Simulation summary

Task: estimate the BEEF-vdW result for tetragonal Sn3Mg4Ba2Sb in P-4m2 (remark: doubtful).
Answer: density of states within about 0.4 eV of the Fermi level 0.245 states/eV per atom